First-principles data

| crystal | system | functional | remark | result |
|---|---|---|---|---|
| isolated slab with 5 metal-atom layers built from bulk ferroelectric Pca21 Hf0.5Zr0.5O2 in the (111) orientation | both faces modified, each with 2 × (2 F replacing one O) per 45 Å² cell, Hf and Zr occupying alternate planes, polar along c | r2SCAN+rVV10 | not checked against measurements | mean bond length of F bound to 2 cations (at the polarization's positive face) 2.22 Å; mean Bader charge of F bound to 2 cations (at the polarization's positive face) -0.77 e; mean bond length of F bound to 3 cations (at the polarization's positive face) 2.34 Å; mean Bader charge of F bound to 3 cations (at the polarization's positive face) -0.79 e; mean bond length of O bound to 3 cations (at the polarization's positive face) 2.12 Å; mean Bader charge of O bound to 3 cations (at the polarization's positive face) -1.30 e |
| isolated slab with 6 metal-atom layers built from bulk ferroelectric Pca21 ZrO2 in the (100) orientation | c as the polar axis, uptake of 1 HF per surface in a 26 Å² cell | r2SCAN+rVV10 | not checked against measurements | mean bond length of F bound to 2 cations (at the surface) 2.13 Å; mean Bader charge of F bound to 2 cations (at the surface) -0.76 e; mean bond length of O bound to 2 cations (at the surface) 1.99 Å; mean Bader charge of O bound to 2 cations (at the surface) -1.22 e; mean bond length of O bound to 3 cations (at the surface) 2.15 Å; mean Bader charge of O bound to 3 cations (at the surface) -1.35 e |